Calculated properties

r2SCAN predicts that a neutral Si vacancy in GeSiO4 (space group P-421m) (24-atom cell) has a net spin moment of the cell of 4 μB and a largest spin moment on one atom of 0.543 μB.
PBEsol gives selenium replacing chlorine (Se_Cl) in monoclinic KO3Cl (space group P21/m, no. 11) (1 in every 8 substituted) a net spin moment of the cell of 1 μB and a largest spin moment on one atom of 0.193 μB.
PBE gives substitutional iron (Fe_Ag) in Ag (12.5% Fe doping) a net spin moment of the cell of 3.131 μB and a largest spin moment on one atom of 3.123 μB.
PBE predicts that fluorine replacing oxygen (F_O) in hexagonal LiO (space group P63/mmc, no. 194) (1 in every 16 substituted) has a net spin moment of the cell of 0.996 μB and a largest spin moment on one atom of 0.250 μB.
PBEsol predicts that tungsten replacing niobium (W_Nb) in ordered LiTa0.5Nb0.5O3 (space group R3, no. 146) (1 in every 4 substituted) (remark: doubtful) has a net spin moment of the cell of 0.333 μB and a largest spin moment on one atom of 0.090 μB.
r2SCAN predicts that a neutral scandium-site vacancy (V_Sc) in ScAlO3 (space group R-3, no. 148) (simulation box of 40 atoms) has a net spin moment of the cell of 3 μB and a largest spin moment on one atom of 0.449 μB.
PBE predicts that boron replacing carbon (B_C) in natrite (Na2CO3) (1 in every 8 substituted) has a net spin moment of the cell of 0.997 μB and a largest spin moment on one atom of 0.185 μB.
PW91 gives a neutral gallium-site vacancy (V_Ga) in GaP (simulation box of 32 atoms) (remark: doubtful: the moment doesn't fit the electron count, so bands are partly filled on this k-mesh) a net spin moment of the cell of 1.886 μB and a largest spin moment on one atom of 0.136 μB.
PBEsol gives As substituting for Se in Pb2SSe (space group Pm) (25% As) (remark: doubtful) a net spin moment of the cell of 0.000 μB and a largest spin moment on one atom of 0.000 μB.
mBJ predicts that carbon replacing nitrogen (C_N) (site 4 of 8) in ordered Ge1.5Si1.5N4 (space group Pm, no. 6) (1 in every 16 substituted) has a net spin moment of the cell of 1 μB and a largest spin moment on one atom of 0.436 μB.
r2SCAN gives copper replacing zinc (Cu_Zn) in ordered Mg0.5Zn0.5O (space group P-4m2, no. 115) (1 in every 8 substituted) a net spin moment of the cell of 1 μB and a largest spin moment on one atom of 0.627 μB.
PBEsol gives Ge substituting for Al in InAlP2 (space group P-4m2) (1 in 8) (remark: doubtful) a net spin moment of the cell of 0.206 μB and a largest spin moment on one atom of 0.030 μB.